First-principles data

1. palladium incorporated at one Si lattice site 2.5 Å beneath the Si-terminated (112) surface of WSi2 (tetragonal): rev-vdW-DF2 height of the palladium atom over the uppermost atoms of the pristine surface -2.36 angstrom, Pd displacement from the ideal lattice site 0.20 angstrom, nearest-neighbor Pd–Si distance 2.42 angstrom, nearest-neighbor Pd–W distance 2.69 angstrom, Bader effective charge of Pd -0.72 e, largest atomic displacement in the host lattice 0.52 angstrom